Computed values

Calculations on TiBi2 [I4/mcm, No. 140] with PBEsol yield an elastic tensor component C33 of 133.1 GPa, an elastic tensor component C44 of 29.16 GPa, a polycrystalline Poisson's ratio ν (Hill average) of 0.293, a longitudinal wave speed cL in a polycrystal of 3.499 km/s, a transverse elastic wave velocity in the polycrystal of 1.892 km/s and a Debye temperature (elastic) of 219.5 K.